First-principles data

MVS run on GaMnRh2 (space group P4/mmm) finished: net magnetization = 1.1 μB/atom
GLLB-SC run on MgCdZnTe3 (space group P63mc) finished: calculated E_g (direct) = 1.723 eV
HSE06 run on Sc5HfCu4 (space group P4/mmm) finished: cell volume per atom = 19 Å3/atom
MACE-MPA-0 (machine-learned potential) run on MnRu2Zn (space group Fm-3m) (remark: not the ground state) finished: cell volume per atom = 13 Å3/atom